DFT results

DFT (r2SCAN) run on Mo2Ge2C (P63/mmc) finished: bulk modulus B0 = 178 GPa